First-principles data

LaPtGe3 [No. 107]; DFT-LDA; mean density of states in a window of roughly ±0.2 eV centred on EF 0.261 states/eV per atom
LiBeAs [P4/nmm], -1.5% biaxial strain in the (100) plane; DFT (PBEsol); strain energy Es 3.235 meV per atom; average in-plane normal stress (+ tensile, − compressive) -2.368 GPa
PtRh2 [No. 139]; PET-MAD-S 1.6 (machine-learned potential) (remark: without LO-TO splitting); maximum zone-center phonon frequency (no LO-TO splitting) 221 cm⁻¹
LiLaNBr [No. 160]; PBEsol+D3(BJ); computed band gap 2.0 eV